GGA-PBEsol predicts that LaZn2InAs (space group P4/nmm) has a volume per atom of 21 Å³/atom.
GGA-PBEsol predicts that CrNi4 (space group I4/m) has a theoretical VBM–CBM gap of 0.0 eV.